First-principles data

| formula | system | method | remark | binding energy of occupied level 7 (counted from the highest, with levels of like energy grouped) [eV] | binding energy of occupied level 8 (counted from the highest, with levels of like energy grouped) [eV] | binding energy of occupied level 9 (counted from the highest, with levels of like energy grouped) [eV] | binding energy of occupied level 10 (counted from the highest, with levels of like energy grouped) [eV] | binding energy of occupied level 11 (counted from the highest, with levels of like energy grouped) [eV] | binding energy of occupied level 12 (counted from the highest, with levels of like energy grouped) [eV] |
|---|---|---|---|---|---|---|---|---|---|
| gaseous FeCl2(CO)4 | name: tetracarbonyldichloroiron | G0W0@ωB97X-D3(BJ)//ωB97X-D3(BJ) | not checked against measurements | 15.9 | 16.1 | 17.5 | 17.8 | 18.2 | 20.3 |